Simulation summary

Crystal, Theory, Remark, Ea along the proposed path (from separately adsorbed reactants) [eV]
step in which adsorbed H2O and adsorbed I react to give adsorbed HI and adsorbed OH on Pt(111), optB88-vdW//rev-vdW-DF2, "the same calculation in rev-vdW-DF2 missed its lab check; probably too high; no saddle, and the path may rise further; the top lies below the separated reactants or products", 2.07